Calculated properties

SrSn$_{2}$Te$_{3}$ in P$\bar{3}$m1, No. 164 / DFT-PBEsol / V/N 33.1 Å³/atom
Ga$_{3}$VO$_{7}$ in R3m, No. 160, Ge replacing Ga, substitution level 1/9 / DFT-PBEsol / theoretical width of the largest electronic gap close to E$_{F}$ 2.973 eV / theoretical E$_{LUMO}$ − E$_{HOMO}$ 0.000 eV
ZnSiO3 in Ibam / DFT-HSE06 / theoretical width of the largest electronic gap close to E$_{F}$ 5.389 eV / theoretical E$_{LUMO}$ − E$_{HOMO}$ 5.389 eV
Zn$_{2}$SiO$_{4}$ in I$\bar{4}$2d, No. 122, Re replacing Si, substitution level 1/4 / DFT-PBEsol (remark: doubtful: the moment doesn't fit the electron count, so bands are partly filled on this k-mesh) / net μ$_{spin}$ per cell 1.518 Bohr magnetons / maximum atom-resolved spin moment 0.690 Bohr magnetons
MgZrTa2O8 in P2, N substituting for O (site 2 of 4), 1 in 16 / DD-PBE0 / theoretical width of the largest electronic gap close to E$_{F}$ 2.904 eV / theoretical E$_{LUMO}$ − E$_{HOMO}$ 2.904 eV / net μ$_{spin}$ per cell 1 Bohr magnetons / maximum atom-resolved spin moment 0.548 Bohr magnetons
HfVO4 in P2/c, (010) surface, 10.2 Å film / DFT-r2SCAN / net spin moment 0.17 Bohr magnetons per atom
Nb$_{4}$WC$_{2}$N$_{3}$ in P3m1, No. 156 / PET-OMat-S (machine-learned potential) / shear modulus (VRH average) 164.2 GPa / Young's modulus (Voigt–Reuss–Hill average) 416.2 GPa / elastic modulus C$_{11}$ 513.4 GPa / elastic modulus C$_{12}$ 176.1 GPa / elastic modulus C$_{13}$ 168.4 GPa / elastic modulus C$_{33}$ 643.3 GPa
ZrPd$_{14}$Sn in P4/mmm, No. 123, neutral vacant Pd site (site 4 of 5), relative to the pure elements, supercell of 32 atoms / DFT-r2SCAN / formation enthalpy 1.05 eV
Rb$_{3}$TaS$_{2}$Se$_{2}$ in Fmm2, No. 42 / DFT-r2SCAN / a-axis length 10.41 Å / unit-cell parameter b 12.67 Å / unit-cell edge length c 8.457 Å / density 3.928 g/cm³ / average nearest-neighbor distance 2.703 Å / mean bond length at the Rb site for 6-fold coordination 3.486 Å
Hf$_{2}$Zr$_{2}$VSe$_{10}$ in C2/m, No. 12, 2D sheet, thickness 1 layer / rVV10 / net spin moment 0.08 Bohr magnetons per atom
ScTiIr, (001) film, about 8 Å thick (on the ordered crystal's own axes), with La for the outermost Sc / DFT-PBEsol / average nearest-neighbor distance 2.550 Å / height difference Δz between the highest and lowest atoms 7.323 Å / substituent–host nearest-neighbor distance in the film 2.917 Å
delafossite CuInO$_{2}$, Te replacing In, substitution level 1/7 / mBJ / theoretical width of the largest electronic gap close to E$_{F}$ 1.087 eV / theoretical E$_{LUMO}$ − E$_{HOMO}$ 0.000 eV